Calculated properties

At the DFT (PBEsol) level, trigonal Lu₂YLa₃O₉ [P3m1] (-1% (101̄0) biaxial strain) shows a calculated energy gap of 3.63 eV.

At the DD-r2SCANH level, CH6N4O4 [P21/c] (at 4 GPa) (remark: doubtful: the step to a band edge, which was taken from another method's bands, may not hold here) shows a calculated energy gap of 4.92 eV.